Simulation summary

1. tetragonal LaZnGa3 (space group I4mm): AM05 density of states within about 0.2 eV of the Fermi level 0.235 states/eV per atom
2. Sr2AuNi2 (space group Immm): BEEF-vdW formation energy -0.29 eV per atom
3. trigonal ZrP2O6F2 (space group P-3m1), +3% biaxial strain in the (0001) plane, other dimensions held: LDA energy relative to the unstrained cell 16.32 meV/atom, mean in-plane stress, positive in tension 6.381 GPa
4. orthorhombic Ba2SeS2 (space group Cmc2_1): r2SCAN+D4 static dielectric constant 17.5